Simulation summary

F* + H2* → H* + HF* on Mo(321)
functional: r²SCAN+rVV10//rev-vdW-DF2
remark: the same calculation in rev-vdW-DF2 missed its lab check
activation barrier from the separately adsorbed reactants: 1.50 eV

reaction CH2C(CH)O* + O* → CH2C(C)O* + OH* on the Ru(0001) surface
functional: r²SCAN+rVV10//rev-vdW-DF2
remark: the same calculation in rev-vdW-DF2 missed its lab check
activation barrier from the separately adsorbed reactants: 1.64 eV